{"compound": "SrCaI4", "space_group": "P2/c", "method": "r2SCAN+rVV10", "total magnetic moment per atom [μB/atom]": 0.00}
{"compound": "AlLi₅Cs₆As₂Te₂S₂", "space_group": "Pccm", "method": "r2SCAN+rVV10", "total magnetic moment per atom [μB/atom]": 0.00}
{"compound": "Be₄GeSi₂BC₃N", "space_group": "R3m", "method": "r²SCAN", "total magnetic moment per atom [μB/atom]": 0.00}
{"compound": "niobium iron boride Nb₂FeB₂", "space_group": "P4/mbm", "method": "r²SCAN", "total magnetic moment per atom [μB/atom]": 0.00}